First-principles data

DFT-LDA predicts that V3B2 (space group P4/mbm, No. 127) (-1.6% (001) biaxial strain) has a DOS within ~0.2 eV of EF of 0.340 states/eV per atom.
GGA-PBEsol predicts that HfIrSn (space group F-43m, No. 216) has an average volume per atom of 20.8 Å3/atom.
In experiments on SnS2 (P-3m1), the refractive index is 2.85 (at 589 nm, middle principal value). r²SCAN+D3(BJ) gives SnS2 (space group P-6m2, No. 187) a strong optical absorption onset E_onset at 10 μm⁻¹ of 2.700 eV, a R at 589 nm of 24.84 %, a refractive index n (λ = 589 nm) of 2.986, an extinction coefficient k at 589 nm of 0.054, a refractive index n (λ = 193 nm) of 2.310 and an extinction coefficient k at 193 nm of 2.009.
r²SCAN+rVV10 predicts that TiSn2PtSe8 (space group P2/m, No. 10) (cell parameters taken from ZrSn2PtSe8) has a calculated band gap Eg of 0.31 eV.
rev-vdW-DF2 predicts that InSbSSe2 (space group P3m1, No. 156) (uniaxially strained by -0.5% along [11-20]) has a strong optical absorption onset E_onset at 10 μm⁻¹ of 1.502 eV, a R at 589 nm of 43.97 %, a refractive index n (λ = 589 nm) of 3.949, an extinction coefficient k at 589 nm of 1.923, a refractive index n (λ = 193 nm) of 1.200 and an extinction coefficient k at 193 nm of 1.591.
AM05 gives Rb2NaCoH6 (space group P-3m1, No. 164) a lowest zone-center optical phonon frequency (negative if imaginary) of 61.89 cm⁻¹.
HSE06+D3(BJ) predicts that P8Se11S (space group P1) has a calculated band gap Eg of 2.60 eV.
GGA-PBEsol predicts that MgCd3STe3 (space group P3m1) has a conduction-band effective mass of 0.10 m0.
r2SCAN meta-GGA predicts that Co4LiIn3 (space group P4/mmm, No. 123) has a DOS within ~0.2 eV of EF of 0.526 states/eV per atom, a degree of spin polarisation around EF of -33.85 %, an arithmetic mean of the Voigt and Reuss shear moduli of 52.62 GPa, a Hill Young's modulus EH of 135.8 GPa, a C11 of 142.3 GPa and a C12 of 92.42 GPa.
r2SCAN meta-GGA predicts that MoAs2 (space group Cmc21, No. 36) (pressurized to 6 GPa) has a DOS within ~0.2 eV of EF of 0.163 states/eV per atom.
r2SCAN meta-GGA predicts that TaVMoGa4 (space group I-4m2) has an average volume per atom of 15.1 Å3/atom.
PBEsol+DMFT predicts that Ti4TaCrSi4 (space group P3m1, No. 156) has a largest paramagnetic-state d-shell local moment at long times of 1.261 Bohr magnetons, a max. d-shell μ_inst of 2.342 Bohr magnetons and a quasiparticle mass enhancement factor m*/mb of 1.443.